Calculated properties

[DFT (PBEsol)] Sc5Si2Te2(110) (No. 64), 12.9 Å thick: vacuum work function = 3.86 eV
[HSE06 hybrid DFT] AlCuNiZn(110) (No. 99), 8.2 Å thick: calculated band-gap energy = 0.00 eV
[SOGGA] LaNSeSr (No. 29) (remark: doubtful: it includes the strain energy of another functional's geometry): heat of formation = -1.56 eV/atom
[r2SCAN+D3(BJ)] Hf2Se8TiZr (No. 12), Hf-site In (InHf), on 1 of 8 sublattice sites: lattice parameter a = 12.21 Å, cell length b = 7.441 Å, c-axis length = 8.860 Å, mean dopant–neighbour distance over the 6 closest atoms = 2.743 Å, ΔV_atom/V_atom = -0.461 %
[HSE06 hybrid DFT] Cd4SSe3(010) (No. 12), 5.9 Å thick: vacuum work function = 5.06 eV
[DD-RSH-CAM] pyrite-type O2Sn, Sn-site Mo (MoSn), 25% Mo substitution (remark: doubtful): calculated largest energy gap near the Fermi level = 2.690 eV, calculated E_LUMO − E_HOMO = 2.690 eV [experiment: O2Sn (P42/mnm): band gap 3.5 eV (n-type electrode)]
[DFT-LDA] Hf2ZnC (R-3m), (11-20) surface, 4.9 Å film (remark: doubtful: it includes the strain energy of another functional's geometry): surface energy γ = 2.81 J/m2
[r2SCAN+D3(BJ)-ATM+SOC] Ag3Pt (No. 187), Ag-site Mg (MgAg) (next to 12 Ag), 16.7% Mg substitution: density of states within about 0.4 eV of the Fermi energy = 0.349 states/eV per atom
[r2SCAN meta-GGA] HgMgS2 (No. 8): CBM effective mass = 0.20 m_e
[r2SCAN+SOC] Y4NbN5 (I4), (110) surface, 15.8 Å film (remark: doubtful: it includes the strain energy of another functional's geometry): surface energy γ = 1.82 J/m2
[PET-OMat-S (machine-learned potential)] Fe8Pt (No. 139): elastic stiffness constant C44 = 104.5 GPa, Poisson's ratio (Voigt–Reuss–Hill average) = 0.293, longitudinal sound speed in the polycrystalline material = 5.125 km/s, polycrystalline transverse sound velocity = 2.771 km/s, θD from elastic constants = 399.4 K
[DFT (PBEsol)] AsNZr2 (No. 123): θD from elastic constants = 470.6 K
[r2SCAN meta-GGA] GaHf4InN2(11-20) (No. 187), 6.4 Å thick: average nearest-neighbor distance = 2.290 Å, geometric slab thickness excluding atomic radii = 4.837 Å, shortest nearest-neighbor distance = 2.059 Å
[MACE-MPA-0 (machine-learned potential)] V8W (I4/mmm): elastic stiffness constant C44 = 22.29 GPa, Poisson's ratio (Voigt–Reuss–Hill average) = 0.411, longitudinal sound speed in the polycrystalline material = 5.567 km/s, polycrystalline transverse sound velocity = 2.168 km/s, θD from elastic constants = 306.1 K
[r2SCAN+SOC] IrRhTaZn (No. 119): heat of formation = -0.65 eV/atom
[r2SCAN meta-GGA] C4N3OTi8 (No. 166), C-site B (BC) (site 1 of 2), on 1 of 8 sublattice sites: density of states within about 0.4 eV of the Fermi energy = 0.322 states/eV per atom